First-principles data

DFT-PBEsol predicts that ordered CoNiGe0.5Si1.5 (#42) has a bulk elastic modulus of 194 GPa. DFT-r2SCAN gives the DyRh2Si2 (100) surface (#139) (film 4.0 angstroms in thickness) an average DOS within approximately ±0.2 eV of the Fermi level of 1.002 states/eV per atom, a DOS spin polarization near EF of -33.08 % and a maximum spin magnetic moment on a single atom of 4.670 Bohr magnetons. DFT-r2SCAN predicts that CO4Si (#4) has a cell parameter a of 4.464 Å, a lattice constant b of 4.295 Å and a cell parameter along the c axis of 6.158 Å. r2SCAN+SOC predicts that Ag4Pd2InSb (Immm) (remark: doubtful: it includes the strain energy of another functional's geometry) has a formation energy from the elements of -0.11 eV/atom. MACE-MPA-0 (machine-learned potential) predicts that a neutral tellurium-site vacancy (site 5 of 6) in Ge6SSnTe6 (#8) (pure-element reservoirs, 42-atom supercell) has a formation enthalpy of 1.10 eV. SevenNet-0 (machine-learned potential) predicts that Ba2Ca2OP2 (#139) has a formation energy from the elements of -1.68 eV/atom. DFT-HSE06 gives the (11-20) surface of ScAuIn (P-6m2) (7.0 Å film) (remark: doubtful: it includes the strain energy of another functional's geometry) a surface energy σ of 1.22 J/m2. WC predicts that the (110) surface of Mg2Pd3Zn (P4/mmm) (6.3 Å film) (remark: doubtful: it includes the strain energy of another functional's geometry) has a surface energy σ of 1.44 J/m2. DFT-PBEsol gives a neutral gold interstitial in Au9LaZn3 (#2) (pure-element reservoirs, 26-atom supercell) a formation enthalpy of 1.65 eV. DFT-PBEsol gives the (100) surface of SrMg2PtSi (I4mm) (11.0 Å film) an average DOS within approximately ±0.2 eV of the Fermi level of 0.569 states/eV per atom. rev-vdW-DF2 predicts that the Ba3Ga2 (110) surface (#15) (film 12.3 angstroms in thickness) has an electron work function of 2.36 eV. HSE12 predicts that the AlIn2N3 (100) surface (#119) (film 6.7 angstroms in thickness) has a calculated energy gap of 1.91 eV. HISS predicts that the (10-10) surface of Sc3IrGa5 (P-62m) (5.7 Å film) has a calculated energy gap of 0.00 eV. MACE-MPA-0 (machine-learned potential) gives Au5GaSc6 (#65) a G_VRH of 39.24 GPa, a Young's modulus E in the Hill approximation of 101.7 GPa, a ν_VRH of 0.296, a longitudinal acoustic velocity (polycrystalline average) of 3.815 km s⁻¹, an isotropic aggregate VS of 2.055 km s⁻¹ and a Debye temperature derived from elastic moduli of 252.8 K. optPBE-vdW gives a neutral silicon-site vacancy (site 3 of 3) in CoSi4 (#152) (supercell size: 30 atoms, chemical potential limit: Si-rich) a formation enthalpy of 1.30 eV. DFT-HSE06 gives a neutral lead-site vacancy (next to 5 Se and 1 Te) in ordered PbSn4Se2.5Te2.5 (#1) (pure-element reservoirs, 40-atom supercell) (remark: doubtful: it includes the strain energy of another functional's geometry) a formation enthalpy of 1.23 eV.